Calculations on K₂TaNbO₆ [P4/mmm, No. 123] (uniaxial [001] strain of +1.2%) with PET-OMat-S (machine-learned potential) yield a minimum optical phonon frequency ω_min at the Γ point (imaginary modes negative) of -213.0 cm⁻¹.
With DFT-PBEsol, we obtain for Zn₂SSe [P3m1, No. 156] a formation enthalpy of -0.7 eV atom⁻¹.